{"compound": "In4Ga3P6Sb", "space_group": "#160", "method": "HSE06", "theoretical band gap [eV]": 0.32}
{"compound": "BaCaMg4Sb4", "space_group": "#65", "method": "HSE06", "volume [Å³/atom]": 29.4}
{"compound": "Ru2As3P", "space_group": "#6", "system": "+2.4% biaxial strain in the (001) plane, other dimensions held", "method": "r2SCAN0", "theoretical band gap [eV]": 1.63}
{"compound": "SnGe3O8", "space_group": "C2/m", "system": "-2% uniaxial strain along [100]", "method": "GLLB-SC", "mean electron mass [m_e]": 0.27}